Formula; Case; Method; Remark; Result
SiH2Cl adsorbed on Si-terminated C54-TiSi2(111) precovered with 3.9 (Cp) per nm²; 1.82 nm² cell; rev-vdW-DF2; the layer has a lower arrangement that the search missed; "shortest bond from adsorbate Si to surface Si 2.28 angstrom; d(Si_ads–Ti_surf), shortest 2.83 angstrom; d(H_ads–Ti_surf), shortest 1.93 angstrom; longest intra-adsorbate Si-H bond length 1.57 angstrom; d_Si–Cl of the adsorbed species 2.09 angstrom"
SiH2CH3 adsorbed on Si-terminated PtSi(011) (axes b < a < c) precovered with 3.8 CH3 per nm²; A = 1.58 nm²; rev-vdW-DF2; -; "shortest bond from adsorbate Si to surface Si 2.35 angstrom; d_C–H of the adsorbed species 1.10 angstrom; d_C–Si of the adsorbed species 1.88 angstrom; d_Si–H of the adsorbed species 1.50 angstrom"
SiH2Br2 adsorbed on Mo/Si-terminated tetragonal MoSi2(110); -; rev-vdW-DF2; some starts fell apart, so it may be short-lived; shortest bond from adsorbate Si to surface Si 2.72 angstrom
SiH₃ on the Ni-terminated (100) surface of δ-Ni₂Si (axes b < a < c) bearing 13.4 Si atoms per nm²; A = 1.05 nm²; rev-vdW-DF2; the surface itself rearranges; "shortest bond from adsorbate Si to surface Si 2.36 angstrom; longest intra-adsorbate Si-H bond length 1.50 angstrom"
adsorbed SiH₃ on Si-terminated NiSi₂(111) carrying 7.8 pre-adsorbed Cl per nm²; A = 1.15 nm²; rev-vdW-DF2; "the surface itself rearranges; the layer rearranges into a higher form than its reference, and a lower one may exist"; "shortest bond from adsorbate Si to surface Si 2.37 angstrom; d_Si–H of the adsorbed species 1.49 angstrom"
adsorbed SiHCl₂ on Si-terminated Mo₃Si(110) carrying 8.9 pre-adsorbed Cl per nm²; A = 1.35 nm²; rev-vdW-DF2; the layer rearranges into a higher form than its reference, and a lower one may exist; "shortest bond from adsorbate Si to surface Si 2.29 angstrom; d(Si_ads–Mo_surf), shortest 2.86 angstrom; d(H_ads–Mo_surf), shortest 1.98 angstrom; d(Cl_ads–Mo_surf), shortest 2.53 angstrom; longest intra-adsorbate Cl-Si bond length 2.13 angstrom; d_Si–H of the adsorbed species 1.57 angstrom"